[r2SCAN+rVV10] β-Si₃N₄ (10-10) facet functionalized with NH₂ at 4.5/nm² and NH at 4.5/nm², Cl atom (in Cl3Hf; bonded to Hf; accepting an H bond from N; one of 2 alike) of the adsorbed product of the step N-H* + HfCl4 → N-HfCl3* + HCl, coverage 0.76 per nm² (remark: the product may have lower forms): length of the Cl–Hf bond = 2.46 angstrom, H···A distance as acceptor A in N–H···A = 2.35 angstrom, z coordinate relative to the highest non-hydrogen atom of the slab without adsorbate = 0.7 angstrom
[r2SCAN+rVV10] amorphous HfO₂ bearing 6.7 OH groups per square nanometer, Cl atom (bonded to Hf of the surface; accepting an H bond from O) of reacted SOCl2 (split into ClO2S (with O from the slab, on Hf) and Cl (on Hf)), coverage 0.84 per nm² (remark: one small patch, and a learned potential made the glass; other products may be lower): interatomic distance of the Cl-Hf bond (adsorbate to substrate) = 2.81 angstrom, H···A distance as acceptor A in O–H···A = 2.39 angstrom, z coordinate relative to the highest non-hydrogen atom of the slab without adsorbate = -0.8 angstrom
[r2SCAN+rVV10] silylated SiO₂ (α-cristobalite, (101) face) with 2.4 –OSi(CH₃)₃ and 2.4 residual OH per nm², Cl atom (bonded to Hf; accepting an H bond from O; one of 4 alike) of intact adsorbed HfCl4, coverage 0.61 per nm² (remark: one of several forms of this termination): length of the Cl–Hf bond = 2.40 angstrom, H···A distance as acceptor A in O–H···A = 2.56 angstrom, z coordinate relative to the highest non-hydrogen atom of the slab without adsorbate = -1.3 angstrom
[r2SCAN+rVV10] bare (101) surface of anatase TiO₂, Cl atom (in Cl2Hf; bonded to Hf, and to Ti of the surface) of the adsorbed product of the step HfCl3* → HfCl2* + Cl* (earlier: HfCl4 dissociates at its bond to Cl), coverage 0.86 per nm² (remark: the product may have lower forms): length of the Cl–Hf bond = 2.48 angstrom, interatomic distance of the Cl-Ti bond (adsorbate to substrate) = 2.53 angstrom, z coordinate relative to the highest non-hydrogen atom of the slab without adsorbate = 1.7 angstrom
[r2SCAN+rVV10] hydroxylated α-Al₂O₃(0001) surface with 15.3 bridging OH groups per nm², Cl atom (in ClHf; bonded to Hf) of the adsorbed product of the step O-H* + (O)2HfCl2* → (O)3HfCl* + HCl (earlier: HfCl4 binds at O-H and loses Cl as HCl, then the grafted group loses Cl as HCl to another O-H), coverage 0.73 per nm² (remark: the product may have lower forms): length of the Cl–Hf bond = 2.39 angstrom, z coordinate relative to the highest non-hydrogen atom of the slab without adsorbate = 3.2 angstrom